compound	symmetry	functional	formation energy per atom [eV atom⁻¹]
AgCrF7	P21/c	r²SCAN+U+rVV10	-1.96